Simulation summary

formula & functional & remark & result \\
\hline
Nb in place of one Ti atom 4.5 Å below the Ti(0001) surface & RPBE on rescaled rev-vdW-DF2 geometries & the same calculation in rev-vdW-DF2 missed its lab check on pure metals; magnetic, but relaxed without spin & Nb-for-Ti substitution energy vs. solid niobium and titanium 0.31 eV \\
substitutional Zn at the Mo site 2.3 Å below the Mo/Si-terminated (110) surface of tetragonal MoSi2 & RPBE on rescaled rev-vdW-DF2 geometries & the same calculation in rev-vdW-DF2 missed its lab check on pure metals & Zn-for-Mo substitution energy vs. solid zinc and molybdenum 3.38 eV; energy of the impurity at this site relative to the same kind of site 4.6 Å deep (negative means more stable here) -0.29 eV \\